DFT results

Y2OS2 [P2_1/c], O self-interstitial (O_i) by r2SCAN with HSE06 band edges → emission FWHM at 300 K for electron capture in charge state +2 0.79 eV
ordered Mg0.5Cd0.5Te [R3m], Cr-on-Mg substitution (CrMg) by r2SCAN+rVV10 with HSE06 band edges → PL FWHM (300 K, hole capture, initial charge -1) 0.22 eV
Tl3SbS3 [R3m], S-site vacancy (VS) by r2SCAN+rVV10 with HSE06 band edges (remark: further charges may be stable) → PL FWHM (300 K, hole capture, initial charge 0) 0.32 eV
K2NiF4-type Ca2GeO4, Ni-on-Ge substitution (NiGe) by r2SCAN with HSE06 band edges (remark: further charges may be stable) → PL FWHM (300 K, hole capture, initial charge -2) 0.71 eV